Simulation summary

| Formula | Space group | System | Functional | Remark | Result | experiment |
|---|---|---|---|---|---|---|
| orthorhombic CaLiSb | Pnma | (0 0 1)-oriented surface, 16.4 Å thin film | WC | - | calculated E<sub>g</sub> (direct) 0.876 eV | - |
| orthorhombic Ni<sub>3</sub>IrSi<sub>2</sub> | Pmc2<sub>1</sub> | Fe-for-Ni substitution (next to 8 Ni and 5 Si), 1/12 substitution | PBEsol | - | density of states N(E) averaged over approximately E<sub>F</sub> ± 0.4 eV 0.424 states/eV per atom; spin polarisation near the Fermi level -23.12 %; net μ<sub>spin</sub> per cell 1.834 μB; largest single-site spin moment (m<sub>max</sub>) 1.768 μB | - |
| tetragonal Rh<sub>2</sub>NpGe<sub>2</sub> | I4/mmm | (1 0 0)-oriented surface, 4.0 Å thin film | PBEsol | - | work function Φ 4.1 eV | - |
| delafossite CuYO<sub>2</sub> | R-3m | Mo-for-Cu substitution, 1/13 substitution | PBEsol | doubtful | calculated maximum gap around the Fermi energy 0.591 eV | undoped CuYO2 (phase not stated): optical gap 3.5 eV |
| rhombohedral SnS<sub>2</sub> | R-3m | Si-for-Sn substitution (site 1 of 2), 1/12 substitution | SCAN+rVV10 | - | calculated maximum gap around the Fermi energy 1.421 eV; calculated HOMO-LUMO gap 1.421 eV | SnS2 (P-3m1): band gap 2.21 eV (single crystal, grown by chemical vapor transport) |
| tetragonal VTe<sub>4</sub> | P4/mcc | (1 0 0)-oriented surface, 6.4 Å thin film | LDA | doubtful: it includes the strain energy of another functional's geometry | surface formation energy 0.2 J m-2 | - |
| InAuMg | - | (110)-oriented film, ~9 Å thick, outermost Au replaced by Cu | HSE06 | - | calculated electronic band gap 0.0 eV | - |
| tetragonal AlCo<sub>2</sub>U<sub>2</sub> | P4/mbm | (1 0 0)-oriented surface, 10.5 Å thin film | PBEsol | - | surface formation energy 2.4 J m-2 | - |
| rhombohedral In<sub>4</sub>CdP<sub>4</sub>S | R3m | Al-for-In substitution (site 4 of 4), 1/16 substitution | MACE-MPA-0 (machine-learned potential) | - | substitutional energy -0.7 eV | - |
| AlScGe | - | (100)-oriented film, slab thickness of about 8 Å, indexed in the ordered cell, Al atoms nearest the surface replaced with Tl | WC | - | work function Φ 3.2 eV | - |
| orthorhombic ZnMg<sub>2</sub>O<sub>3</sub> | Cmmm | Au-for-Mg substitution (site 1 of 3), 1/16 substitution | TASK | - | net μ<sub>spin</sub> per cell 0.995 μB; largest single-site spin moment (m<sub>max</sub>) 0.530 μB | - |
| Mo3PtS4Te4 | R3m | - | r²SCAN | - | formation energy -0.5 eV/atom | - |
| Mg2Rh2Al | P4/mbm | Pb substituting for Mg, 1 in 12 | SOGGA | - | density of states N(E) averaged over approximately E<sub>F</sub> ± 0.4 eV 0.317 states/eV per atom | - |
| orthorhombic MoNbTaP<sub>3</sub> | Amm2 | - | r2SCAN+SOC | doubtful: it includes the strain energy of another functional's geometry | formation energy -0.9 eV/atom | - |
| In2Ga4AlSb7 | Imm2 | Se substituting for Sb (next to 1 Ga and 3 In), 1 in 14 | PBEsol | - | calculated HOMO-LUMO gap 0.000 eV | - |
| hexagonal Ti<sub>2</sub>ZrHf<sub>6</sub> | P6/mmm | (10-10)-oriented surface, 12.6 Å thin film | HSE06 | - | calculated electronic band gap 0.0 eV | - |
| hexagonal Sc<sub>2</sub>MgB<sub>6</sub> | P6/mmm | (10-10)-oriented surface, 18.6 Å thin film | mBEEF | - | density of states N(E) averaged over approximately E<sub>F</sub> ± 0.2 eV 0.199 states/eV per atom | - |
| wadsleyite (Mg2SiO4) | Imma | - | MS-PBEl | doubtful: it includes the strain energy of another functional's geometry | formation energy -2.8 eV/atom | formation enthalpy -3.1676 eV/atom (wadsleyite, 298 K) |
| monoclinic Al<sub>3</sub>Ag<sub>8</sub> | C2/m | (0 0 1)-oriented surface, 10.1 Å thin film | LDA (VWN) | - | density of states N(E) averaged over approximately E<sub>F</sub> ± 0.2 eV 0.297 states/eV per atom | - |
| monoclinic Ga<sub>4</sub>NAs<sub>3</sub> | Pm | S-for-As substitution (site 1 of 3), 1/12 substitution | r2SCAN+D4 | - | calculated HOMO-LUMO gap 0.000 eV | - |
| Lu2ZrTiO7 | Imma | - | DD-r2SCANH | - | calculated electronic band gap 4.6 eV | - |
| monoclinic Ga<sub>6</sub>Cu<sub>6</sub>Zr | C2/m | neutral Ga-on-Cu antisite (site 1 of 2), supercell size: 26 atoms | PBEsol | - | density of states N(E) averaged over approximately E<sub>F</sub> ± 0.4 eV 0.242 states/eV per atom | - |
| Ti3Fe2Ru4Si3 | Imm2 | - | r²SCAN | - | K<sub>0</sub> 258 GPa | - |
| tetragonal SnLa<sub>2</sub>Ge<sub>2</sub> | P4/mbm | neutral La-on-Sn antisite, 30-atom host supercell, chemical potentials taken from the elemental phases | HSE06 | doubtful: it includes the strain energy of another functional's geometry | defect formation energy 0.1 eV | - |